Calculated properties

Formula; Symmetry; Functional; net magnetization [μB/atom]
Ba5PbGe2; I4/mcm, tetragonal; r2SCAN; 0.00
CeBC3; Pbam, orthorhombic; PBE; 0.12